| Compound | System | Method | Remark | Surface density of contacts between the film's O and the electrode's B [per nm²] | Minimum d(O–B) across the interface (film O, electrode B) [Å] | Average contact length d_avg from oxygen in the film to boron in the electrode [Å] | Surface density of contacts between the film's Zr and the electrode's B [per nm²] | Minimum d(Zr–B) across the interface (film Zr, electrode B) [Å] | Average contact length d_avg from zirconium in the film to boron in the electrode [Å] |
|---|---|---|---|---|---|---|---|---|---|
| shorted FeCAP made of (001)-oriented Pca21 ZrO₂ and (0001)-oriented, boron-terminated TiB₂ electrodes | 8 cation planes thick, AlB2-type TiB2 strained to fit the film, abrupt single-domain model, polarization counted from cubic fluorite, at the interface that the polarization points away from | r²SCAN+rVV10 | not checked against measurements | 12.5 | 1.47 | 1.52 | 16.3 | 2.66 | 2.89 |